Within DFT-HSE06, a Fe substitutional on Al in tetragonal InAlP2 in P-4m2 (remark: this method missed its lab check on levels) is found to have an E_ZPL (electron capture, initial charge 0) of 1.53 eV, a Franck–Condon shift for electron capture at charge 0 of 0.15 eV, a mean phonon energy E_ph for capture of an electron by the 0 charge state of 39 meV, a HR factor S, lower limit (e⁻ capture, charge state 0) of 3.7, a classical barrier for nonradiative electron capture in the 0 charge state of 3.23 eV and an E_em (radiative e⁻ capture, initial charge 0) of 1.38 eV.
A Fe substitutional on C in orthorhombic Si2CN4 in Aea2 was studied in DD-RSH-CAM (remark: this method missed its lab check on levels), where its E_ZPL (electron capture, initial charge 0) equals 3.76 eV, its Franck–Condon shift for electron capture at charge 0 equals 0.91 eV, its mean phonon energy E_ph for capture of an electron by the 0 charge state equals 89 meV, its HR factor S, lower limit (e⁻ capture, charge state 0) equals 10.1, its classical barrier for nonradiative electron capture in the 0 charge state equals 2.24 eV and its E_em (radiative e⁻ capture, initial charge 0) equals 2.85 eV.
Cu on Ta's site in ferroelectric LiTaO3 in R3c was studied in r2SCAN with HSE06 band edges (remark: this method missed its lab check on levels), where its zero-phonon line for hole capture in charge state -3 equals 2.74 eV, its reorganisation energy λ for hole capture by a centre of charge -3 equals 0.82 eV, its mean phonon energy of the q → q + 1 hole-capture transition with q = -3 equals 76 meV, its lower-bound estimate of the Huang–Rhys parameter S for hole trapping in charge state -3 equals 10.8, its classical barrier ΔE_b for non-radiative hole capture in the -3 charge state equals 1.12 eV and its PL FWHM (300 K, hole capture, initial charge -3) equals 0.62 eV.
Within DFT-HSE06, a Cd substitutional on Al in monoclinic ScAl7N8 in Cm (chemically ordered alloy, 2a site, 4 N neighbors, mean bond length 1.91 Å) (remark: not checked against measurements) is found to have an E_ZPL (electron capture, initial charge 0) of 4.43 eV, a Franck–Condon shift for electron capture at charge 0 of 0.52 eV, a mean phonon energy E_ph for capture of an electron by the 0 charge state of 75 meV, a HR factor S, lower limit (e⁻ capture, charge state 0) of 6.8, a classical barrier for nonradiative electron capture in the 0 charge state of 7.42 eV and an E_em (radiative e⁻ capture, initial charge 0) of 3.91 eV.
Within r2SCAN with HSE06 band edges, a Pd interstitial defect in HfZrO4 in P2_1 (alloy with an ordered atomic arrangement) (remark: a lower state may be missing) is found to have an E_ZPL (electron capture, initial charge +1) of 2.93 eV, a Franck–Condon shift for electron capture at charge +1 of 1.33 eV, a mean phonon energy E_ph for capture of an electron by the +1 charge state of 52 meV, a classical barrier for nonradiative electron capture in the +1 charge state of 0.48 eV and a PL FWHM (300 K, electron capture, initial charge +1) of 0.71 eV.
Within DD-RSH-CAM, an Ir substitutional on Ti in tetragonal PbTiO3 is found to have an E_ZPL (electron capture, initial charge 0) of 2.29 eV, a Franck–Condon shift for electron capture at charge 0 of 0.92 eV, a mean phonon energy E_ph for capture of an electron by the 0 charge state of 72 meV, a classical barrier for nonradiative electron capture in the 0 charge state of 0.51 eV, an E_em (radiative e⁻ capture, initial charge 0) of 1.37 eV and a PL FWHM (300 K, electron capture, initial charge 0) of 0.65 eV.
Within DD-RSH-CAM, a Mg interstitial defect in tetragonal ZrSiO4 in I4_1/amd (remark: the carriers may be the host's own; a lower state may be missing; this method missed its lab check on levels) is found to have a zero-phonon line for hole capture in charge state +1 of 6.16 eV, a reorganisation energy λ for hole capture by a centre of charge +1 of 1.07 eV, a mean phonon energy of the q → q + 1 hole-capture transition with q = +1 of 89 meV, a lower-bound estimate of the Huang–Rhys parameter S for hole trapping in charge state +1 of 12.0, a classical barrier ΔE_b for non-radiative hole capture in the +1 charge state of 6.01 eV and a peak emission energy E_em for hole capture at charge +1 (if radiative) of 5.08 eV.
A Cr interstitial defect in monoclinic Al7BN8 in Cm (alloy with an ordered atomic arrangement) was studied in r2SCAN with HSE06 band edges (remark: a lower state may be missing; an unsure finite-size correction), where its zero-phonon line for hole capture in charge state +2 equals 2.61 eV and its reorganisation energy λ for hole capture by a centre of charge +2 equals 1.84 eV.
Within DFT-HSE06, a Li substitutional on Al in monoclinic InAl7N8 in Cm (chemically ordered alloy, 2a site, 4 N neighbors, mean bond length 1.91 Å) (remark: a lower state may be missing) is found to have an E_ZPL (electron capture, initial charge -1) of 2.91 eV, a Franck–Condon shift for electron capture at charge -1 of 0.79 eV, a mean phonon energy E_ph for capture of an electron by the -1 charge state of 74 meV, a HR factor S, lower limit (e⁻ capture, charge state -1) of 10.6, a classical barrier for nonradiative electron capture in the -1 charge state of 1.44 eV and an E_em (radiative e⁻ capture, initial charge -1) of 2.13 eV.
A Ru interstitial defect in tetragonal MgZnSe2 in P-4m2 (alloy with an ordered atomic arrangement) was studied in r2SCAN+rVV10 with HSE06 band edges (remark: a lower state may be missing), where its E_ZPL (electron capture, initial charge +2) equals 1.74 eV, its Franck–Condon shift for electron capture at charge +2 equals 0.49 eV, its mean phonon energy E_ph for capture of an electron by the +2 charge state equals 21 meV, its HR factor S, lower limit (e⁻ capture, charge state +2) equals 23.4, its classical barrier for nonradiative electron capture in the +2 charge state equals 0.78 eV and its PL FWHM (300 K, electron capture, initial charge +2) equals 0.39 eV.
A Re substitutional on Cd in zinc-blende CdS was studied in DD-RSH-CAM, where its E_ZPL (electron capture, initial charge +2) equals 1.39 eV, its Franck–Condon shift for electron capture at charge +2 equals 0.35 eV, its mean phonon energy E_ph for capture of an electron by the +2 charge state equals 33 meV, its HR factor S, lower limit (e⁻ capture, charge state +2) equals 10.5, its classical barrier for nonradiative electron capture in the +2 charge state equals 0.78 eV and its E_em (radiative e⁻ capture, initial charge +2) equals 1.04 eV.
A B substitutional on Sn in ordered inverse spinel Zn2SnO4 in P4_122 was studied in DD-RSH-CAM (remark: this method missed its lab check on levels), where its E_ZPL (electron capture, initial charge 0) equals 2.18 eV, its Franck–Condon shift for electron capture at charge 0 equals 1.38 eV, its mean phonon energy E_ph for capture of an electron by the 0 charge state equals 49 meV, its HR factor S, lower limit (e⁻ capture, charge state 0) equals 28.3, its classical barrier for nonradiative electron capture in the 0 charge state equals 0.12 eV and its E_em (radiative e⁻ capture, initial charge 0) equals 0.80 eV.
An Ir substitutional on B in c-BP was studied in r2SCAN with HSE06 band edges, where its E_ZPL (electron capture, initial charge +1) equals 0.99 eV.
Within r2SCAN+rVV10 with HSE06 band edges, a Pt substitutional on Sb in rhombohedral Sb2Te3 in R-3m (remark: an unsure finite-size correction; a lower state may be missing; this method missed its lab check on levels) is found to have an E_ZPL (electron capture, initial charge +1) of 0.24 eV.
A Bi substitutional on Mg in normal spinel MgAl2O4 was studied in r2SCAN with HSE06 band edges, where its E_ZPL (electron capture, initial charge +2) equals 5.53 eV, its Franck–Condon shift for electron capture at charge +2 equals 0.88 eV, its mean phonon energy E_ph for capture of an electron by the +2 charge state equals 91 meV, its HR factor S, lower limit (e⁻ capture, charge state +2) equals 9.7, its classical barrier for nonradiative electron capture in the +2 charge state equals 6.11 eV and its PL FWHM (300 K, electron capture, initial charge +2) equals 0.69 eV.
A Ru substitutional on Bi in rhombohedral Bi2Te3 in R-3m was studied in DFT-HSE06 (remark: this method missed its lab check on levels), where its E_ZPL (electron capture, initial charge 0) equals 0.54 eV, its Franck–Condon shift for electron capture at charge 0 equals 0.10 eV, its E_em (radiative e⁻ capture, initial charge 0) equals 0.44 eV and its PL FWHM (300 K, electron capture, initial charge 0) equals 0.17 eV.
Within DFT-HSE06, a Nb substitutional on Ti in rhombohedral BaTiO3 in R3m (remark: this method missed its lab check on levels) is found to have a zero-phonon line for hole capture in charge state 0 of 3.45 eV, a reorganisation energy λ for hole capture by a centre of charge 0 of 0.95 eV, a mean phonon energy of the q → q + 1 hole-capture transition with q = 0 of 78 meV, a lower-bound estimate of the Huang–Rhys parameter S for hole trapping in charge state 0 of 12.2, a classical barrier ΔE_b for non-radiative hole capture in the 0 charge state of 1.64 eV and a peak emission energy E_em for hole capture at charge 0 (if radiative) of 2.50 eV.
P on Al's site in luzonite Ga3AlAs4 in P-43m (an ordered alloy) was studied in DD-RSH-CAM (remark: a charge may not be stable), where its zero-phonon line for hole capture in charge state 0 equals 1.05 eV, its reorganisation energy λ for hole capture by a centre of charge 0 equals 1.33 eV and its classical barrier ΔE_b for non-radiative hole capture in the 0 charge state equals 0.01 eV.
A Ta interstitial defect in cubic Sc2O3 in Ia-3 was studied in DFT-HSE06 (remark: a lower state may be missing; an unsure finite-size correction; this method missed its lab check on levels), where its E_ZPL (electron capture, initial charge +5) equals 2.98 eV, its Franck–Condon shift for electron capture at charge +5 equals 1.07 eV, its mean phonon energy E_ph for capture of an electron by the +5 charge state equals 66 meV, its HR factor S, lower limit (e⁻ capture, charge state +5) equals 16.1, its classical barrier for nonradiative electron capture in the +5 charge state equals 0.86 eV and its E_em (radiative e⁻ capture, initial charge +5) equals 1.91 eV.
Within r2SCAN with HSE06 band edges, Rh on La's site in rhombohedral LaAlO3 in R-3c is found to have an E_ZPL (electron capture, initial charge 0) of 2.67 eV, a Franck–Condon shift for electron capture at charge 0 of 1.28 eV, a mean phonon energy E_ph for capture of an electron by the 0 charge state of 78 meV, a HR factor S, lower limit (e⁻ capture, charge state 0) of 16.3, a classical barrier for nonradiative electron capture in the 0 charge state of 0.38 eV and a PL FWHM (300 K, electron capture, initial charge 0) of 0.78 eV.
Within DFT-HSE06, a Ce substitutional on Ga in corundum-type Ga2O3 (remark: not checked against measurements) is found to have a zero-phonon line for hole capture in charge state 0 of 3.44 eV, a reorganisation energy λ for hole capture by a centre of charge 0 of 1.03 eV, a mean phonon energy of the q → q + 1 hole-capture transition with q = 0 of 75 meV, a lower-bound estimate of the Huang–Rhys parameter S for hole trapping in charge state 0 of 13.7, a classical barrier ΔE_b for non-radiative hole capture in the 0 charge state of 1.43 eV and a peak emission energy E_em for hole capture at charge 0 (if radiative) of 2.42 eV.
An Au interstitial defect in alpha-TeO2 was studied in r2SCAN with HSE06 band edges (remark: a lower state may be missing; the carriers may be the host's own), where its E_ZPL (electron capture, initial charge 0) equals 2.16 eV, its Franck–Condon shift for electron capture at charge 0 equals 0.85 eV, its mean phonon energy E_ph for capture of an electron by the 0 charge state equals 43 meV, its HR factor S, lower limit (e⁻ capture, charge state 0) equals 19.8, its classical barrier for nonradiative electron capture in the 0 charge state equals 0.51 eV and its PL FWHM (300 K, electron capture, initial charge 0) equals 0.54 eV.
Within DD-RSH-CAM, a N interstitial defect in cubic Mg3CdTe4 in P-43m (alloy with an ordered atomic arrangement) (remark: a lower state may be missing; this method missed its lab check on levels) is found to have a zero-phonon line for hole capture in charge state -1 of 1.84 eV, a reorganisation energy λ for hole capture by a centre of charge -1 of 0.91 eV, a mean phonon energy of the q → q + 1 hole-capture transition with q = -1 of 29 meV, a classical barrier ΔE_b for non-radiative hole capture in the -1 charge state of 0.24 eV, a peak emission energy E_em for hole capture at charge -1 (if radiative) of 0.93 eV and a PL FWHM (300 K, hole capture, initial charge -1) of 0.54 eV.
Ir on Y's site in YAG (Y3Al5O12) in Ia-3d was studied in r2SCAN with HSE06 band edges, where its E_ZPL (electron capture, initial charge +1) equals 3.41 eV, its Franck–Condon shift for electron capture at charge +1 equals 1.43 eV, its mean phonon energy E_ph for capture of an electron by the +1 charge state equals 68 meV, its classical barrier for nonradiative electron capture in the +1 charge state equals 0.68 eV and its PL FWHM (300 K, electron capture, initial charge +1) equals 0.79 eV.
A C substitutional on S in 3R-MoS2 in R3m (Wyckoff 3a site, 3-fold coordinated by Mo, mean neighbour distance 2.40 Å) was studied in DD-RSH-CAM, where its zero-phonon line for hole capture in charge state -1 equals 0.68 eV, its reorganisation energy λ for hole capture by a centre of charge -1 equals 0.14 eV, its mean phonon energy of the q → q + 1 hole-capture transition with q = -1 equals 49 meV, its lower-bound estimate of the Huang–Rhys parameter S for hole trapping in charge state -1 equals 2.8, its classical barrier ΔE_b for non-radiative hole capture in the -1 charge state equals 0.52 eV and its peak emission energy E_em for hole capture at charge -1 (if radiative) equals 0.54 eV.
A Sn substitutional on Sb in tetragonal Al2SbAs in P-4m2 (alloy with an ordered atomic arrangement) was studied in DFT-HSE06 (remark: not checked against measurements), where its E_ZPL (electron capture, initial charge 0) equals 0.82 eV, its Franck–Condon shift for electron capture at charge 0 equals 0.26 eV, its mean phonon energy E_ph for capture of an electron by the 0 charge state equals 35 meV, its HR factor S, lower limit (e⁻ capture, charge state 0) equals 7.6, its classical barrier for nonradiative electron capture in the 0 charge state equals 0.29 eV and its E_em (radiative e⁻ capture, initial charge 0) equals 0.55 eV.
Within r2SCAN with HSE06 band edges, interstitial Pd in wurtzite InN in P63mc (remark: an unsure finite-size correction; a lower state may be missing; this method missed its lab check on levels) is found to have a zero-phonon line for hole capture in charge state +1 of 0.45 eV.
Within DD-RSH-CAM, a Pd interstitial defect in cubic Zn4SeS3 in P-43m (alloy with an ordered atomic arrangement) (remark: a lower state may be missing; this method missed its lab check on levels) is found to have an E_ZPL (electron capture, initial charge +1) of 2.20 eV, a Franck–Condon shift for electron capture at charge +1 of 0.72 eV, an E_em (radiative e⁻ capture, initial charge +1) of 1.48 eV and a PL FWHM (300 K, electron capture, initial charge +1) of 0.46 eV.
A B substitutional on Al in monoclinic GaAl7N8 in Cm (ordered-alloy cell, site 4b, N coordination number 4, mean interatomic distance to these N atoms 1.89 Å) was studied in DD-RSH-CAM, where its E_ZPL (electron capture, initial charge +1) equals 4.67 eV, its Franck–Condon shift for electron capture at charge +1 equals 1.30 eV, its mean phonon energy E_ph for capture of an electron by the +1 charge state equals 63 meV, its HR factor S, lower limit (e⁻ capture, charge state +1) equals 20.6, its classical barrier for nonradiative electron capture in the +1 charge state equals 2.19 eV and its E_em (radiative e⁻ capture, initial charge +1) equals 3.37 eV.
A Rh substitutional on Al in zinc-blende AlP was studied in r2SCAN with HSE06 band edges + a polaron self-interaction correction, where its E_ZPL (electron capture, initial charge +1) equals 1.36 eV, its Franck–Condon shift for electron capture at charge +1 equals 0.25 eV, its mean phonon energy E_ph for capture of an electron by the +1 charge state equals 35 meV, its HR factor S, lower limit (e⁻ capture, charge state +1) equals 7.2, its classical barrier for nonradiative electron capture in the +1 charge state equals 1.20 eV and its PL FWHM (300 K, electron capture, initial charge +1) equals 0.29 eV.
A Sc substitutional on Zn in ZnTe was studied in DD-RSH-CAM (remark: this method missed its lab check on levels), where its zero-phonon line for hole capture in charge state 0 equals 1.98 eV, its reorganisation energy λ for hole capture by a centre of charge 0 equals 0.18 eV, its mean phonon energy of the q → q + 1 hole-capture transition with q = 0 equals 21 meV, its lower-bound estimate of the Huang–Rhys parameter S for hole trapping in charge state 0 equals 8.3, its classical barrier ΔE_b for non-radiative hole capture in the 0 charge state equals 4.54 eV and its peak emission energy E_em for hole capture at charge 0 (if radiative) equals 1.80 eV.
Within r2SCAN with HSE06 band edges, a Li substitutional on Hf in tetragonal HfO2 (remark: not converged with the cell's size) is found to have an E_ZPL (electron capture, initial charge +2) of 5.61 eV, a Franck–Condon shift for electron capture at charge +2 of 2.51 eV and a PL FWHM (300 K, electron capture, initial charge +2) of 1.01 eV.